Simulation summary

Calculations on the initial uptake of bis(cyclopentadienyl)cobalt with no inhibitor on model native CuO_x surface (Cu₂O(100), 5.6 bridge-bonded OH per nm²) relative to an amorphous SiO₂ surface (4.1 OH per nm²) (partial pressure of the precursor: 10 Pa) with transition-state theory on rev-vdW-DF2//r²SCAN+rVV10 (no better than guessing on published processes) (remark: this method missed its lab check on sticking probabilities; first steps on ideal surfaces, not a film's selectivity; one patch of a glass that a learned potential made; the slab has a lower form; this approach missed its lab check on selectivity) yield a log10 of the uptake rate on oxidised Cu over that on SiO₂ at 150 °C of -1.0, a log10 of the uptake rate on oxidised Cu over that on SiO₂ at 250 °C of -2.7 and a log10 of the uptake rate on oxidised Cu over that on SiO₂ at 350 °C of -3.2.
With LAK on r²SCAN geometries, we obtain for an O atom (bonded to 1 Ga and 2 Zn at 1.81 to 1.98 Å) in non-crystalline In–Ga–Zn oxide with [In]:[Ga]:[Zn] = 2:1:1 (sample 3, generated by quenching, no defect introduced) (remark: such values missed their lab check; a learned potential made the glass; the sign means little, as η is near 1) an electric quadrupole coupling constant C_Q of the O-17 nucleus of -3.96 MHz.
Calculations on a substrate-free HfO₂ film with a thickness of 6 cation layers, cut parallel to the (010) plane of the polar Pca21 crystal (polar axis: c, biaxial strain: +1.5%, adsorbates: none) with r²SCAN+rVV10 (remark: not checked against measurements) yield a σ11 for bulk material strained to match the film (axis 1 along the 5.11 Å in-plane cell edge, tension positive) of 6.33 GPa, a σyy of the identically strained bulk (in-plane y ⊥ 5.11 Å lattice vector, tensile > 0) of 5.91 GPa and an absolute in-plane shear stress of the equally strained bulk along the 5.11 Å lattice vector of 0.00 GPa.
Calculations on the Bi adatom defect in free-standing monolayer GaS with r²SCAN+rVV10 (remark: not checked against measurements) yield a binding energy of the free neutral atom to the sheet (positive if bound) of 0.21 eV.
Calculations on the gas-phase reaction Hf(MeCp)2Me(OMe) → Hf(MeCp)2HMe + HCHO with transition-state theory on PBE0-D3(BJ) (remark: not checked against measurements; the saddle lies below the separated products) yield a log10 k∞ (s⁻¹) at 200 °C of -13.7, a log10 k∞ (s⁻¹) at 300 °C of -9.1 and a log10 k∞ (s⁻¹) at 400 °C of -5.8.
Calculations on the aqueous cleavage of the Si-N bond of Si(OH)3-NH2 (a cluster model of silicon nitride) by acid hydrolysis with H3O⁺ (no further explicit waters, etchant at 1 mol/L, associative path) with ωB97M-V/SMD//B3LYP-D4 (remark: this method missed its lab check; the change with temperature is unreliable; with so few waters the separated reactants lie too high, so the etchant seems too reactive; ωB97M-V's Si-N barriers are far below those from measured etch rates) yield a Gibbs free energy barrier at 80 °C (largest rise from the reactants or any preceding minimum) of 69.5 kJ mol⁻¹, a log10 of the reaction rate per bond in 1/s from the Eyring equation at 80 °C with 1 M etchant of 2.6, a Gibbs free energy barrier at 160 °C (largest rise from the reactants or any preceding minimum) of 69.8 kJ mol⁻¹ and a log10 of the reaction rate per bond in 1/s from the Eyring equation at 160 °C with 1 M etchant of 4.5.
Calculations on the etch step (*N)2SiF2 + CH2F2(g) → (*N)SiF3 + *N(CH2F) (CH2F2 breaking the Si-N back bond; once the site has reacted with 1 HF; the site also has a dative bond to *NH2) on β-Si₃N₄(0001) with surface densities of 6.0 NH₂/nm² and 6.0 NH/nm² (simulation cell with a 1.50 nm² cross-section parallel to the surface) with RPBE//r²SCAN+rVV10 (remark: not checked against measurements) yield an E_ads of the reactant prior to reaction (more negative = stronger binding) of -0.02 eV and a reaction energy from the separated reactants to the product of 1.36 eV.
With optB88-vdW//rev-vdW-DF2, we obtain for the reaction Ta((CH3)3CN)(N(CH3)2)3* → Ta(N(CH3)2)3* + (CH3)3CN* on Al-terminated Al3Ta(110) (remark: the same calculation in rev-vdW-DF2 missed its lab check) an Ea from the adsorbed reactant of 1.51 eV and an apparent activation barrier, referenced to the gas-phase reactant of -1.18 eV.